First-principles data

| Formula | Symmetry | Case | Theory | Remark | Result |
|---|---|---|---|---|---|
| Ba2Pd3AgIn4 | C222 | neutral Ba vacancy, 30-atom cell, from the pure elements | AM05 | doubtful: it includes the strain energy of another functional's geometry | energy of formation 3.02 eV |
| Pd9Ti2Ge | P4/mmm | substitutional gold on the palladium site (AuPd) (site 3 of 4), 1 in 36 | SCAN+rVV10 | - | average DOS within approximately ±0.4 eV of the Fermi level 0.334 states/eV per atom |
| Mo10Ta (110) surface | C2/m | 4.1 Å film | HSE | doubtful: it includes the strain energy of another functional's geometry | surface energy per unit area 3.30 J/m^2 |
| InZnPt (110) surface | F-43m | 10.9 Å film | r²SCAN | - | mean distance to the closest neighbouring atom 2.617 angstrom; film thickness (nucleus to nucleus) 9.025 angstrom; minimum atomic pair distance r_min 2.565 angstrom |
| InGaAl2O6 | C2/c | (001) surface, 5.2 Å film | TM | - | ionization energy 6.64 eV |
| Ta2Mn3Ni | R-3m | - | HSE | - | average DOS within approximately ±0.4 eV of the Fermi level 0.549 states/eV per atom |
| MgC2 | P4_2/mnm | substitutional beryllium on the magnesium site (BeMg), 12.5% Be | r²SCAN+rVV10 | doubtful: the cell's symmetry or starting geometry may have kept it from a lower structure | theoretical largest Eg near the Fermi energy 2.852 eV; theoretical energy gap between occupied and unoccupied states 2.852 eV |
| MnHfO4 | P2/c | neutral oxygen vacancy (VO) (next to 1 Hf and 2 Mn), 24-atom cell | GGA-PBEsol | not the ground state | total spin magnetic moment of the cell 14 μ_B; largest local spin magnetic moment μ_spin 3.064 μ_B |
| Zn2SnSb2 | I4cm | - | GGA-PBEsol | - | E_form 0.05 eV per atom |
| Bi2GaBa7O2 | I4/mmm | - | r²SCAN | - | average DOS within approximately ±0.4 eV of the Fermi level 0.458 states/eV per atom |
| Ca3Pt6PdB2 | C2/m | neutral Pt vacancy (12-fold site), 36-atom cell | GGA-PBEsol | - | average DOS within approximately ±0.4 eV of the Fermi level 0.279 states/eV per atom |
| CrHfN (100) surface | P4/nmm | 9.3 Å film | MS1 | doubtful | WF 3.71 eV |
| Sr2Te5Se | Cmm2 | - | GGA-PBEsol | - | threshold energy for strong absorption (10 per micrometer) 1.230 eV; reflectance (589 nm) 53.18 %; refractive index at 589 nm 4.570; extinction coefficient k at 589 nm 2.831; refractive index at 193 nm 1.420; extinction coefficient k at 193 nm 1.892 |
| Hf2S | P6_3/mmc | substitutional iodine on the sulfur site (IS), 1 in 8 | HSE | doubtful: it includes the strain energy of another functional's geometry | substitution energy 4.19 eV |
| SnSCNF | Pnma | - | HSE | - | theoretical largest Eg near the Fermi energy 3.652 eV; theoretical energy gap between occupied and unoccupied states 3.652 eV |
| Ca3SiO | Imma | substitutional carbon on the oxygen site (CO), 1 in 6 | LDA | doubtful: the moment doesn't fit the electron count, so bands are partly filled on this k-mesh | total spin magnetic moment of the cell 0.725 μ_B; largest local spin magnetic moment μ_spin 0.268 μ_B |
| NiCr2B2 (100) surface | Immm | 10.6 Å film | r²SCAN | - | mean distance to the closest neighbouring atom 1.950 angstrom; film thickness (nucleus to nucleus) 9.197 angstrom; minimum atomic pair distance r_min 1.703 angstrom |
| InGa3N2As2 | Cm | (010) surface, 7.2 Å film | r²SCAN | - | ionization energy 5.04 eV |
| Ta4NbN5 | Cm | V substituting for Ta (site 3 of 4), 1 in 12 | r²SCAN-L | - | average DOS within approximately ±0.4 eV of the Fermi level 0.072 states/eV per atom |
| BaPd2InAl | Cmme | Y substituting for Ba, 1 in 6 | PET-OMat-S (machine-learned potential) | - | substitution energy -0.28 eV |
| AlGa3N3As | Cm | neutral nitrogen-on-arsenic antisite (NAs), 32-atom cell, from the pure elements | r²SCAN+D3(BJ)-ATM | - | energy of formation -2.35 eV |
| Ti2ZrSiO8 (100) surface | Cmmm | 9.5 Å film | N12 | - | ionization energy 6.78 eV |
| In6AlAs2Sb5 | Cm | neutral In vacancy (site 4 of 6), 42-atom cell, from the pure elements | r²SCAN | - | energy of formation 2.67 eV |
| Zn2CdO3 | Cmc2_1 | - | MACE-MPA-0 (machine-learned potential) | - | E_form -1.41 eV per atom |